Compound  Symmetry  Functional  Bulk modulus B_0 [GPa]
AsO2  Pna21  r2SCAN+rVV10  144
Zr5RuN3  P4/mmm  r2SCAN  212